Simulation summary

SiC in P-6m2 (-0.5% uniaxial strain along [11-20]) was studied in r2SCAN+rVV10, where its lattice constant a equals 3.079 Å, its lattice constant c equals 6.829 Å, its density equals 2.384 g/cm³, its mean distance to the nearest neighbour equals 1.774 Å, its shortest distance from C to its first shell of neighbours equals 1.773 Å and its longest distance from C to its first shell of neighbours equals 1.777 Å. In experiments on unstrained SiC (2H wurtzite, P63mc), the density is 3.2 g/cm³ (single crystal, X-ray density, X-ray diffraction).
Within DFT-PBEsol, Sr2Li2CoO2S2 in I4/mmm (+0.75% uniaxial strain along [001]) is found to have a lattice constant a of 3.807 Å, a lattice constant c of 19.21 Å, a density of 4.105 g/cm³, a mean distance to the nearest neighbour of 2.280 Å, a shortest distance from O to its first shell of neighbours of 1.904 Å and a longest distance from O to its first shell of neighbours of 1.904 Å.
BeHgMnTe3 (beryllium mercury manganese telluride) in Imm2 was studied in revPBE0 (remark: not the ground state), where its lowest optical phonon at the zone centre (negative if imaginary) equals 29.90 cm⁻¹.
ordered Cd0.75Hg0.25Se0.625Te0.375 in P3m1 was studied in PET-OMat-S+D3(BJ) (machine-learned potential) (remark: without LO-TO splitting), where its highest zone-center phonon equals 188 cm-1.